Calculated properties

According to r2SCAN+rVV10, a surface Ni atom (bonded to 2 H and 9 Ni; 0.1 Å above the adsorbate-free surface's top heavy atom) beside the adsorbed product of the step H2 → H* + H* (H2 dissociates at a bond to H) on clean Ni(111) surface (at a coverage of 1.20/nm²) (remark: the product may have lower forms) has a Ni-H bond length (min) of 1.67 Å, a longest Ni–H bond length of 1.68 Å, a smallest bond length d(Ni–Ni) of 2.45 Å and a maximum Ni–Ni bond length of 2.49 Å.